Crystal & Symmetry & Case & Functional & Lattice contribution to the thermal conductivity [W/(m·K)] & Isotopically pure lattice thermal conductivity [W/(m·K)] & Lattice contribution to the thermal conductivity with 100 nm grains [W/(m·K)] & Lattice thermal diffusivity [mm²/s] & Heat capacity at constant volume (C$_{v}$) [MJ/(m³ K)] & Heat-capacity-weighted relative anharmonic linewidth (% of phonon frequency) \\
\hline
Er$_{2}$O$_{2}$CN$_{2}$ & No. 164 & calculated at 300 K & r2SCAN meta-GGA & 8.6 & 8.7 & 6.2 & 3.9 & 2.23 & 1.8 \\